DFT results

When a (112̄0)-oriented CoCu surface (P6̄m2) (8.6 Å slab) is calculated with optB86b-vdW (remark: doubtful: it includes the strain energy of another functional's geometry), the surface energy is 2.33 J/m2. We ran PET-MAD-S 1.6 (machine-learned potential) on As₂GaIn₂P (Cm) and found that its elastic Debye temperature is 279.4 K. When a (010)-oriented Cs₄NiPdSb₄ surface (C2/m) (11.3 Å slab) is calculated with DFT (PBEsol) (remark: doubtful: the cells may differ in a second way, such as a distortion that only some of them made, so their differences needn't come from the stated change), the work function is 2.78 eV. When a 2D sheet of GaS (P6₃mc) (1-layer) is calculated with MACE-MPA-0+D3(BJ) (machine-learned potential), the cleavage energy is 0.33 J/m2. We ran DFT (PBE) on a (010)-oriented N₂ScY surface (C2/m) (5.0 Å slab) and found that its electron affinity is 2.83 eV. We ran PBE+D3(BJ) on HfSe₆VZr (P3m1) and found that its density of states within about 0.2 eV of the Fermi level is 0.496 states/eV per atom, its spin polarisation near the Fermi level is 32.51 % and its largest spin moment on one atom is 1.735 μB. We ran MS2 on the (001) surface of B20 CoSi (P213) (4.4 Å film) (remark: doubtful: it includes the strain energy of another functional's geometry) and found that its surface energy is 2.14 J/m2. We ran DFT (PBE) on ferroelectric orthorhombic O₂Zr (remark: doubtful: it includes the strain energy of another functional's geometry) and found that its formation energy is -3.38 eV/atom. Measurements on O2Zr (phase not stated) find a formation enthalpy of -1097 kJ/mol, or -3.79 eV/atom (298 K).